First-principles data

orthorhombic HfTa2W3 (Cmm2)
functional: HISS+SOC
DOS near EF (about ±0.2 eV): 0.672 states/eV per atom

L11 PtCu (R-3m)
functional: TM
DOS near EF (about ±0.2 eV): 0.418 states/eV per atom
average Fermi velocity: 7.538 10⁵ m/s

trigonal VTi2SiC4 (P3m1), lattice fixed to that of TaTi2SiC4
functional: OFR2
DOS near EF (about ±0.2 eV): 0.341 states/eV per atom

orthorhombic V5Zn (Cmmm)
functional: LDA
DOS near EF (about ±0.2 eV): 1.126 states/eV per atom